Simulation summary

densified vitreous SiO₂, reaction Si-O + HF → Si-F + H-O of one molecule with one Si-O bond, a single 1.64 Å bond, picked for its low product energy, between the attacked Si (bound to 4 O) and the leaving O (bound to 2 Si, bond angle 123°) by r2SCAN on r2SCAN+rVV10 geometries (remark: not checked against measurements; the glass is a bond-switching model) => pre-reactive complex energy relative to the separated reactants (free molecule and empty glass) 0.20 eV
low-density amorphous InGaZnO₄ (4.75 g/cm³), O atom (bonded to 1 In, 1 Ga and 1 Zn at 1.84 to 2.05 Å) (the higher in coupling of 2 such), melt-quench model no. 5, without defects by LAK on r2SCAN geometries (remark: such values missed their lab check; a learned potential made the glass) => oxygen-17 quadrupolar coupling C_Q 5.17 MHz
amorphous Al2O3 with 7.2 OH per nm², surface O atom (bonded to H and Al, and to Si of the adsorbate; 0.5 Å below the adsorbate-free surface's top heavy atom) beside intact adsorbed SiI4, coverage 0.90 per nm² by r2SCAN on r2SCAN+rVV10 geometries (remark: one small patch, and a learned potential made the glass; the surface is metastable, as it has a lower form; at best metastable, as a reacted form is lower) => Bader atomic charge q(O) in the electronic ground state -1.55 e, q_Bader(O) with the core hole (hole charge included) -1.17 e
clean (0001) facet of Ru, (cyclopentadienyl)tris(dimethylamido)hafnium adsorbed on a full inhibitor layer of thiophene (bound by thiophene → C4H4S*; 2.5 per nm²), A = 1.57 nm² per cell by optB88-vdW//r2SCAN+rVV10 (remark: not checked against measurements) => adsorption energy for molecular (undissociated) adsorption, negative if favorable -1.11 eV
Zr(NMe2)4 adsorbed on bare monoclinic HfO2(-111), molecular adsorption, coverage 0.76 nm⁻² by HSE06-D3//r2SCAN+rVV10 (remark: not checked against measurements) => binding energy to the surface (negative if bound) -4.03 eV
single Mo adatom on Mo(110) with 25% of the surface-layer atoms replaced by Si by transition-state theory on PBEsol with r2SCAN+rVV10's prefactor (remark: not checked against measurements; the added element's arrangement is assumed) => adatom hop rate per path along the easy diffusion direction at 25 °C 0.0051 s⁻¹, adatom hop rate per path along the easy diffusion direction at 100 °C 5.0 s⁻¹, adatom hop rate per path along the easy diffusion direction at 250 °C 13000 s⁻¹, adatom hop rate per path along the easy diffusion direction at 400 °C 980000 s⁻¹